Simulation summary

## Ti$_4$Co$_7$Ge$_6$ in #229, on the lattice of Zr4Co7Ge6
DFT (PBE) results
mean nearest-neighbour distance: 2.530 angstrom
mean Ti-site bond distance (CN = 12): 2.810 angstrom

## PbHfO3 in Pbam, +1% uniaxial strain along [010], other dimensions held
DFT (PBE) results
mean nearest-neighbour distance: 2.166 angstrom
min. Hf–1NN distance: 2.049 angstrom
d$_{max}$ from Hf to its first coordination shell: 2.193 angstrom